{"compound": "PtFe₂Ba₄O₁₀", "space_group": "Cmce", "method": "r2SCAN+U", "mean atomic volume [Å³/atom]": 14.7}
{"compound": "Ti3Pd4Si4", "space_group": "Immm", "method": "r2SCAN", "mean atomic volume [Å³/atom]": 15.0}
{"compound": "SnPd₂SrP", "space_group": "P4/nmm", "method": "r2SCAN", "mean atomic volume [Å³/atom]": 20.2}
{"compound": "Pt5Ga", "space_group": "C2/m", "method": "r2SCAN", "mean atomic volume [Å³/atom]": 15.1}